Simulation summary

Within r2SCAN with semicore states, a Zn atom (bonded to 4 O at 1.93 to 2.00 Å) in a-InZnO (In:Zn = 1:2) (melt-quench model no. 6, without defects) (remark: such values missed their lab check; a learned potential made the glass) is found to have a ⁶⁷Zn NMR quadrupolar coupling parameter C_Q of -5.2 MHz. Within HSE06 on r2SCAN geometries, a Zn atom (bonded to 4 O; 3.17 Å from the defect) at an O vacancy (charge 0; the missing O was bonded to 1 Ga and 3 Zn; nearest metals Zn at 1.2 Å, Ga at 1.4 Å, Zn at 3.0 Å, Zn at 3.2 Å and Ga at 3.2 Å) in amorphous In-Ga-Zn oxide (In:Ga:Zn = 1:3:2) (remark: such values missed their lab check; a learned potential made the glass; includes a lasting rearrangement of the glass) is found to have a ⁶⁷Zn NMR quadrupolar coupling parameter C_Q of 23.1 MHz. Within HSE06 on r2SCAN geometries, a Zn atom (bonded to 4 O; 3.71 Å from the defect) at an O vacancy (charge +2; the missing O was bonded to 4 Zn; nearest metals Zn at 1.7 Å, Zn at 2.4 Å, Zn at 2.7 Å, Zn at 2.9 Å and In at 3.1 Å) in amorphous In-Zn oxide (In:Zn = 1:5) (remark: such values missed their lab check; a learned potential made the glass; includes a lasting rearrangement of the glass) is found to have a ⁶⁷Zn NMR quadrupolar coupling parameter C_Q of 19.5 MHz. A Zn atom (bonded to 4 O at 1.88 to 2.05 Å) in a-GaZnO (Ga:Zn = 1:1) (melt-quench model no. 3, without defects) was studied in LAK on r2SCAN geometries (remark: such values missed their lab check; a learned potential made the glass), where its ⁶⁷Zn NMR quadrupolar coupling parameter C_Q equals 16.6 MHz. A Zn atom (bonded to 5 O at 1.99 to 2.17 Å) in amorphous phase of In-Ga-Zn-O with 1:4:1 cation stoichiometry (melt-quench model no. 7, without defects) was studied in r2SCAN with semicore states (remark: such values missed their lab check; a learned potential made the glass; the sign means little, as η is near 1), where its ⁶⁷Zn NMR quadrupolar coupling parameter C_Q equals 9.0 MHz. Within LAK on r2SCAN geometries, a Zn atom (neighbours O at 1.90, 1.91 and 1.98 Å; nearest metal Zn at 3.03 Å; 3.19 Å from the defect) at interstitial H (charge +1; as a hydroxyl; nearest metals Zn at 2.5 Å, Zn at 2.6 Å, Zn at 2.6 Å, Zn at 2.7 Å and Zn at 2.7 Å) in a-GaZnO (Ga:Zn = 1:5) (remark: such values missed their lab check; a learned potential made the glass; includes a lasting rearrangement of the glass) is found to have a ⁶⁷Zn NMR quadrupolar coupling parameter C_Q of 50.6 MHz and an asymmetry ηQ of the quadrupole coupling tensor of 0.20. Within LAK on r2SCAN geometries, a Zn atom (bonded to 4 O; 3.88 Å from the defect) at an O vacancy with one H 4.2 Å away (charge -1; as H on metal; the missing O was bonded to 1 Ga and 3 Zn; the metals nearest to the vacant site are Zn at 1.4 Å, Zn at 1.4 Å, Zn at 1.6 Å, Zn at 3.4 Å and Zn at 3.4 Å) in amorphous phase of In-Ga-Zn-O with 1:3:6 cation stoichiometry (remark: such values missed their lab check; a learned potential made the glass; metals trap two of the electrons, and in HSE06 such forms are almost never as stable as charge +1) is found to have a ⁶⁷Zn NMR quadrupolar coupling parameter C_Q of 19.3 MHz. Within LAK on r2SCAN geometries, a Zn atom (bonded to 4 O; 2.16 Å from the defect) at an O vacancy holding one H (charge +1; as H on metal; the missing O was bonded to 1 In and 3 Zn; nearest metals In at 1.8 Å, Zn at 2.1 Å, Zn at 2.2 Å, Zn at 2.2 Å and In at 3.3 Å) in a-InZnO (In:Zn = 1:3) (remark: such values missed their lab check; a learned potential made the glass) is found to have a ⁶⁷Zn NMR quadrupolar coupling parameter C_Q of 14.0 MHz. A Zn atom (bonded to 5 O; 3.18 Å from the defect) at an O vacancy (charge +2; the missing O was bonded to 2 In and 1 Ga; nearest metals Ga at 2.3 Å, In at 2.5 Å, Zn at 2.6 Å, In at 2.9 Å and Zn at 3.2 Å) in amorphous InGaZnO₄ cooled from the melt at 3 K/ps was studied in LAK on r2SCAN geometries (remark: such values missed their lab check; a learned potential made the glass; includes a lasting rearrangement of the glass), where its ⁶⁷Zn NMR quadrupolar coupling parameter C_Q equals 21.4 MHz. A Zn atom (bonded to 4 O; 3.59 Å from the defect) at an O vacancy with one H 2.2 Å away (charge -1; as H on metal; the missing O was bonded to 2 In and 1 Zn; the metals nearest to the vacant site are Zn at 1.7 Å, In at 1.7 Å, In at 1.9 Å, Zn at 3.1 Å and Zn at 3.5 Å) in a-InZnO (In:Zn = 1:1) was studied in LAK on r2SCAN geometries (remark: such values missed their lab check; a learned potential made the glass; it may ionize in a larger cell; metals trap two of the electrons, and in HSE06 such forms are almost never as stable as charge +1), where its ⁶⁷Zn NMR quadrupolar coupling parameter C_Q equals -21.1 MHz. A Zn atom (with a share of the trapped electrons; neighbours O at 1.96, 2.01 and 2.15 Å; nearest metal Ga at 2.70 Å; 2.2 Å from the defect) at interstitial H (charge -1; as a hydroxyl; nearest metals Zn at 2.2 Å, Zn at 2.4 Å, Zn at 2.5 Å, In at 3.0 Å and In at 3.1 Å) in amorphous phase of In-Ga-Zn-O with 3:2:1 cation stoichiometry was studied in r2SCAN meta-GGA (remark: such values missed their lab check; a learned potential made the glass; the structure isn't a minimum in HSE06; it may ionize in a larger cell; metals trap two of the electrons, and in HSE06 such forms are almost never as stable as charge +1), where its ⁶⁷Zn NMR quadrupolar coupling parameter C_Q equals 22.7 MHz and its asymmetry ηQ of the quadrupole coupling tensor equals 0.39. Within HSE06 on r2SCAN geometries, a Zn atom (bonded to 4 O; 3.64 Å from the defect) at interstitial H (charge -1; as a hydroxyl; nearest metals Zn at 2.4 Å, Zn at 2.6 Å, Zn at 2.6 Å, Zn at 2.6 Å and Zn at 2.7 Å) in amorphous Ga-Zn oxide (Ga:Zn = 1:2) (remark: such values missed their lab check; a learned potential made the glass; metals trap two of the electrons, and in HSE06 such forms are almost never as stable as charge +1; includes a lasting rearrangement of the glass) is found to have a ⁶⁷Zn NMR quadrupolar coupling parameter C_Q of 32.8 MHz. A Zn atom (bonded to 4 O at 1.90 to 2.06 Å) in a-GaZnO (Ga:Zn = 2:1) (melt-quench model no. 3, without defects) was studied in LAK on r2SCAN geometries (remark: such values missed their lab check; a learned potential made the glass; the sign means little, as η is near 1), where its ⁶⁷Zn NMR quadrupolar coupling parameter C_Q equals 19.5 MHz. Within LAK on r2SCAN geometries, a Zn atom (bonded to 4 O at 1.99 to 2.05 Å) in amorphous phase of In-Ga-Zn-O with 1:1:4 cation stoichiometry (melt-quench model no. 6, without defects) (remark: such values missed their lab check; a learned potential made the glass) is found to have a ⁶⁷Zn NMR quadrupolar coupling parameter C_Q of 35.3 MHz. Within LAK on r2SCAN geometries, a Zn atom (bonded to 4 O at 1.93 to 2.04 Å) (the higher in coupling of 2 such) in amorphous phase of In-Ga-Zn-O with 1:2:1 cation stoichiometry (melt-quench model no. 5, without defects) (remark: such values missed their lab check; a learned potential made the glass) is found to have a ⁶⁷Zn NMR quadrupolar coupling parameter C_Q of 13.7 MHz. A Zn atom (neighbours O at 1.97, 2.00 and 2.08 Å; H at 1.66 Å; nearest metal Zn at 3.00 Å; 1.66 Å from the defect) at an O vacancy holding one H (charge -1; as H on metal; the missing O was bonded to 1 In, 1 Ga and 2 Zn; nearest metals Ga at 1.5 Å, Zn at 1.9 Å, In at 2.0 Å, Zn at 2.7 Å and Zn at 2.8 Å) in amorphous phase of In-Ga-Zn-O with 5:1:6 cation stoichiometry was studied in r2SCAN meta-GGA (remark: such values missed their lab check; a learned potential made the glass; it may ionize in a larger cell; metals trap two of the electrons, and in HSE06 such forms are almost never as stable as charge +1), where its ⁶⁷Zn NMR quadrupolar coupling parameter C_Q equals 7.0 MHz and its asymmetry ηQ of the quadrupole coupling tensor equals 0.10.